formula	system	functional	remark	product-complex free energy at 25 °C, referenced to the free reactants [kJ mol⁻¹]
breaking of the Si-O bond in a cluster model of SiO$_2$, Si(OSiH$_3$)(OH)$_2$-OSiH$_3$, on reaction with H$_3$PO$_4$ in the aqueous phase	associative path, 1 extra explicit water, 1 M etchant	LC-ωPBE-D3(BJ)/SMD//B3LYP-D4	this method missed its lab check	25.7